Computed values

[PBEsol] tetragonal Fe12Ga2GeSi (I4/mmm): ΔEf = -0.2 eV/atom